## a-HfO2 slab with 6.7 surface OH per nm², reaction acetone → C3H5O* + H* (as an enolate), 1.19 nm² cell
optB88-vdW//r2SCAN+rVV10 results
remark: not checked against measurements; one patch of a glass that a learned potential made
reaction energy to the adsorbed products relative to the separated reactants (annealed surface): -0.51 eV

## pristine (100) surface of TiN, reaction [C6H6N]* + SiH3(NSi2H6) → NSi2H6* + [C6H6N]SiH3 at a full inhibitor layer of aniline (bound by aniline → C6H6N* + ½ H2; 4.5 per nm²), 1.78 nm² cell
r2SCAN+rVV10 results
remark: not checked against measurements; a higher saddle may lie on the way; other bonds change too; the top may be a constrained point on the way into the layer
TS energy relative to separated reactants: 2.48 eV

## a-SiO2 slab with 4.1 surface OH per nm², (1,3-cyclohexadiene)(methylcyclopentadienyl)iridium adsorbed on a full inhibitor layer of (dimethylamino)trimethylsilane (bound by SiMe3(NMe2) + H* → SiC3H9* + C2H7N; 2.8 per nm²), less one molecule per cell,, 1.45 nm² cell
optB88-vdW//r2SCAN+rVV10 results
remark: not checked against measurements; one patch of a glass that a learned potential made; the slab has a lower form
non-dissociative adsorption energy (negative if bound): -0.94 eV

## bare W(110), reaction [C4H9S]* + WF6 → F* + [C4H9S]WF5* at a full inhibitor layer of butanethiol (bound by BuSH → C4H9S* + ½ H2; 6.1 per nm²), 1.48 nm² cell
r2SCAN+rVV10 results
remark: not checked against measurements; a higher saddle may lie on the way; an inhibitor lifts off the surface, over an unknown barrier; includes a rearrangement of the surface; the top may be a constrained point on the way into the layer
TS energy relative to separated reactants: 0.71 eV